First-principles data

Substitutional As on the S site (4-fold site) in orthorhombic YCuS2 (space group Pnma, orthorhombic) (1 of 16 replaced) was studied in DD-PBE0 (remark: doubtful), where its net spin moment of the cell equals 0.500 μB and its largest spin moment on one atom equals 0.136 μB. Within HSE06, rhombohedral Sc4Y4As4Bi3Sb (space group R3m, rhombohedral) is found to have an energy of mixing from ScYAsSb and ScYAsBi in the R3m structure of 0.901 meV/atom.